Simulation summary

GaN (space group P63mc) with 1.39% Sn occupancy of the N sites (6.1×10²⁰ Sn atoms per cm³), non-SOC calculation, ordered array of neutral impurities, host at its undoped r2SCAN lattice constants by LAK on r2SCAN geometries (remark: not checked against measurements) -> theoretical mean energy of the second-lowest minority-spin Sn p level in the gap (above the valence band edge) 1.79 eV, theoretical bottom of the second-lowest minority-spin Sn p level in the gap (above the valence band edge) 1.73 eV, theoretical top of the second-lowest minority-spin Sn p level in the gap (above the valence band edge) 1.86 eV, filling of the second-lowest minority-spin Sn p level in the gap 50 %, share on Sn of the second-lowest minority-spin Sn p level in the gap 36 %